Computed values

HSE run on MoSi2-type Ti₂Pd, Y-for-Pd substitution, 1 in every 9 substituted (remark: doubtful: it includes the strain energy of another functional's geometry) finished: substitution energy E_sub = 3.8 eV
GGA-PBEsol run on Np₂Ni₂In (space group P4/mbm), Sn-for-In substitution, 1 in every 6 substituted (remark: not the ground state) finished: substitution energy E_sub = -0.6 eV
r²SCAN run on HfNi₂Si₂ (space group I4/mmm), Pb-for-Hf substitution, 1 in every 5 substituted finished: substitution energy E_sub = 4.7 eV
HSE run on Zr₅Sn₃P (space group P6₃/mcm), Sb-for-Sn substitution, 1 in every 12 substituted finished: substitution energy E_sub = -0.6 eV
r²SCAN run on stannite Cu₂ZnSiTe₄ (space group I4̄2m), Sn-for-Te substitution, 1 in every 16 substituted finished: substitution energy E_sub = 1.8 eV
HSE run on Cs₂TaClBr₅ (space group I4mm), S-for-Cl substitution, 1 in every 4 substituted (remark: doubtful: it includes the strain energy of another functional's geometry) finished: substitution energy E_sub = 0.0 eV
r²SCAN run on Mg₂CdZn₂O₅ (space group I4̄m2), La-for-Mg substitution, 1 in every 10 substituted finished: substitution energy E_sub = -0.7 eV
GGA-PBEsol run on Ti₂WNi (space group Fm3̄m), Hf-for-Ti substitution, 1 in every 16 substituted finished: substitution energy E_sub = 0.3 eV
SevenNet-l3i5 (machine-learned potential) run on Ir₃PtGa₄ (space group P4/mmm), Zn-for-Ga substitution (14-fold site), 1 in every 16 substituted finished: substitution energy E_sub = 0.1 eV
r²SCAN run on Hf₃Ta₂S₃Se₇ (space group P3m1), F-for-S substitution (site 2 of 3), 1 in every 9 substituted (remark: doubtful: it includes the strain energy of another functional's geometry) finished: substitution energy E_sub = -1.7 eV
PET-OMat-S (machine-learned potential) run on rock-salt TiN, La-for-Ti substitution, 1 in every 27 substituted finished: substitution energy E_sub = 4.1 eV
SevenNet-l3i5 (machine-learned potential) run on Na2PtTe2 (space group Cmc21), As substituting for Te (5-fold site), 1 in 12 finished: substitution energy E_sub = 0.7 eV